Simulation summary

Formula	Space group	Case	Method	Remark	Substitution energy [eV]
rhombohedral Ga$_{2}$Al$_{3}$As$_{4}$Sb	R3m	Al-site Zn (site 1 of 3), substitution level 1/12	PET-MAD-S 1.6 (machine-learned potential)	-	0.72
nickel orthosilicate spinel	-	Si-site Sn, substitution level 1/4	DFT-LDA	doubtful: it includes the strain energy of another functional's geometry	4.08
trigonal Sn$_{2}$Si$_{3}$C$_{4}$Ge	P3m1	C-site N (next to 3 Si and 1 Sn), substitution level 1/16	DFT (PBE)	-	0.24
tetragonal Si$_{3}$CGe$_{2}$	I$\bar{4}$m2	C-site P, substitution level 1/5	DFT (PBE)	doubtful: it includes the strain energy of another functional's geometry	-2.23
CdHgBr2I2	P-4m2	Te substituting for I, 1 in 8	PBE+D3(BJ)	-	1.93
WC-type tantalum carbide	-	Ta-site Mo, substitution level 1/18	DFT-LDA	-	0.10
Mg2Zn3S5	R3m	Li substituting for Mg (site 2 of 2), 1 in 8	DFT (r2SCAN)	-	2.21
hexagonal Ge$_{3}$Si$_{3}$N$_{8}$	P$\bar{6}$	N-site O (next to 1 Ge and 2 Si), substitution level 1/24	MACE-MPA-0 (machine-learned potential)	-	-1.89
tetragonal Rb$_{4}$HCl$_{3}$	P4/mmm	Cl-site Se (site 1 of 2), substitution level 1/12	DFT-LDA	doubtful: it includes the strain energy of another functional's geometry	3.92
trigonal PbSn$_{2}$SSe$_{2}$	P3m1	Pb-site Bi, substitution level 1/4	PET-OMat-S (machine-learned potential)	-	0.76
Ga5PAs4	Cm	Se substituting for As (site 1 of 4), 1 in 20	DFT (PBEsol)	doubtful	0.16
trigonal CaMg$_{2}$Bi$_{2}$	P$\bar{3}$m1	Bi-site Sn, substitution level 1/12	DFT (r2SCAN)	-	1.10
tetragonal Pd$_{5}$InP	P4/mmm	P-site Se, substitution level 1/4	DFT (PBEsol)	-	1.58
AlF3	Cmcm	Pb substituting for Al (site 1 of 2), 1 in 6	PBEsol+D3(BJ)	doubtful: it includes the strain energy of another functional's geometry	7.51
LaBiO$_{2}$I$_{2}$	-	Bi-site Sn in a sheet, substitution level 1/4	PET-MAD-S 1.6 (machine-learned potential)	-	0.39
trigonal W$_{2}$STe$_{3}$	P3m1	S-site Sb, substitution level 1/4	SevenNet-l3i5 (machine-learned potential)	doubtful: it includes the strain energy of another functional's geometry	1.67
tetragonal AlGaAs$_{2}$	I$\bar{4}$m2	As-site Te (next to 2 Al and 2 Ga), substitution level 1/16	r2SCAN+rVV10	doubtful: it includes the strain energy of another functional's geometry	1.27
Ti8C5	R-3m	B substituting for C (site 2 of 3), 1 in 10	DFT (PBEsol)	doubtful: it includes the strain energy of another functional's geometry	1.25
orthorhombic Si$_{2}$GeSn	Pmm2	Si-site Ga (next to 2 Si and 2 Sn), -2.4% biaxial strain in the (001) plane ({001} in the parent tetragonal cell), 1/16 doping	DFT (PBEsol)	doubtful: it includes the strain energy of another functional's geometry	0.06
orthorhombic Hf$_{2}$ZrTiO$_{8}$	C222	O-site N (next to 1 Hf, 1 Ti and 1 Zr), substitution level 1/32	DFT (PBEsol)	-	5.32
rhombohedral ZnGaPS	R3m	S-site Se, substitution level 1/7	PET-OMat-S (machine-learned potential)	-	0.24
orthorhombic TiCoPt$_{2}$Al$_{2}$	Amm2	Ti-site Nb, substitution level 1/6	DFT (PBE)	-	0.97
Ga2PSb	P3m1	Mg substituting for Ga (next to 3 P and 1 Sb), 1 in 18	BLYP	doubtful: it includes the strain energy of another functional's geometry	-0.99
monoclinic hafnium oxide	P2$_{1}$/c	Hf-site Zr, substitution level 1/8	DFT (PBE)	doubtful	0.12